Formula	Space group	Theory	Remark	Magnetization M [μB/atom]
Tc$_5$Ti	P-62m, #189	r²SCAN	-	0.00
InI	P6$_3$/mmc, #194	HSE06+D3	-	0.00
CrSCl	Pmmn, #59	r2SCAN+rVV10	the magnetic order is undecided	1.00
BeWN2	P63mc	r²SCAN	-	0.00